Task: estimate the DFT-r2SCAN result for the (106) Zr₁₉C₁₆As₄ surface (space group #12).
Answer: surface energy γ 1.85 J m-2

Task: estimate the DFT-r2SCAN result for L12 AgAu3 (space group Pm-3m).
Answer: density 16.64 g/cm³, formation energy with respect to competing phases -6 meV/atom, cohesive energy (E_coh) 3.34 eV/atom and total density of states (TDOS) at EF 0.27 per eV per atom

Task: estimate the r²SCAN+rVV10 result for VIn₅Hg₂K₈Te₁₆ (space group #111).
Answer: V/N 33.5 Å³ per atom

Q: What does DFT-r2SCAN give for the (001) BiAl₅Mn₄ surface (space group #129)?
A: The surface energy γ is 0.12 J m-2.

Q: What does DFT-r2SCAN give for the (12-31) surface of La7Rh6 (space group P63/m)?
A: The electron work function is 2.91 eV.

Q: What does DFT-HSE06 give for Mg₂Ag₃AsO₆ (space group #193)?
A: The theoretical energy gap is 2.09 eV.

Task: estimate the DFT-r2SCAN result for NiFe₃Ge₆ (space group #116).
Answer: theoretical energy gap 0.00 eV

Experiment gives SnS (Pnma) a formation enthalpy of -100 kJ/mol, or -0.518 eV/atom (298 K).
Task: estimate the DFT-r2SCAN result for herzenbergite (SnS).
Answer: heat of formation -0.48 eV/atom

Q: What does the study of a defect (r²SCAN+rVV10, against HSE06's band edges) give for N on C's site in Ca2C3 (space group C2/m)?
A: The defect formation energy at mid-gap under the most favorable growth conditions is 0.04 eV.

Q: What does the study of a defect (r²SCAN, against HSE06's band edges, with one trapped carrier's self-interaction removed) give for a Ca-on-Dy substitution in YDy₃Se₆ (space group #146)?
A: The defect formation energy at mid-gap under the most favorable growth conditions is -0.07 eV.

Task: estimate the r²SCAN+rVV10 result for HgPd₂Hf (space group #129).
Answer: theoretical energy gap 0.00 eV

Q: What does r²SCAN+U give for Ti₂NaCl₆ (space group #12)?
A: The theoretical smallest direct gap is 0.61 eV.

Q: What does HSEsol give for Cs14TlAg7In6Cl42 (space group R-3)?
A: The net magnetization is 0.00 Bohr magnetons per atom.

Task: estimate the DFT-HSE06 result for VLiRb₂Se₄ (space group #70).
Answer: theoretical energy gap 2.07 eV

Q: What does DFT-PBEsol give for Ta₂HfC₃ (space group #71)?
A: The mean formation energy of a set of vacancies is 2.30 eV.

Task: estimate the DFT-r2SCAN result for K2Ca4Si8O21 (space group P-1).
Answer: heat of formation -3.11 eV/atom

As measured, V2Mg3O8 (Cmce) has an optical gap of 3.85 eV (fundamental absorption boundary, optical absorption) and a density of 3.473 g/cm³ (orthorhombic, calculated from X-ray cell).
Task: estimate the DFT-HSE06 result for V₂Mg₃O₈ (space group #64).
Answer: theoretical smallest direct gap 5.11 eV, density 3.51 g/cm³ and formation energy with respect to competing phases -21 meV/atom

Task: estimate the r²SCAN+rVV10 result for HfMgI₃Cl₃ (space group #146).
Answer: V/N 32.5 Å³ per atom

Task: estimate the DFT-HSE06 result for Sc2(CN2)3 (space group P63/mcm).
Answer: theoretical energy gap 3.84 eV

Q: What does DFT-r2SCAN give for TaAu₃Zn₂O₆ (space group #12)?
A: The G-modulus is 41 GPa and the tensile modulus is 112 GPa.

Q: What does DFT-r2SCAN give for VNiPt (space group Cmcm)?
A: The density is 12.99 g/cm³, the formation energy with respect to competing phases is 89 meV/atom, the cohesive energy (E_coh) is 5.39 eV/atom and the total density of states (TDOS) at EF is 0.64 per eV per atom.

Task: estimate the r²SCAN+U result for Na3Dy4Cu24PtO32 (space group Cm).
Answer: V/N 10.8 Å³ per atom

Q: What does DFT-r2SCAN give for Sr5Rh16O32 (space group Cm)?
A: The heat of formation is -1.32 eV/atom.

Q: What does DFT-r2SCAN give for NiLa₂Si₂ (space group #63)?
A: The density is 5.76 g/cm³, the formation energy with respect to competing phases is 154 meV/atom, the cohesive energy (E_coh) is 5.00 eV/atom and the total density of states (TDOS) at EF is 0.60 per eV per atom.